Calculated properties

Crystal & Case & Functional & Distance from the H atom to its nearest neighbour, Zn (charge +1) [Å] & Displacement of the H atom from the lattice site (charge +1) [Å] & Distance from the H atom to its nearest neighbour, Zn (charge -1) [Å] & Displacement of the H atom from the lattice site (charge -1) [Å] \\
\hline
zinc-blende ZnS & H substituting for S & DD-RSH-CAM & 1.84 & 0.55 & 1.69 & 1.35 \\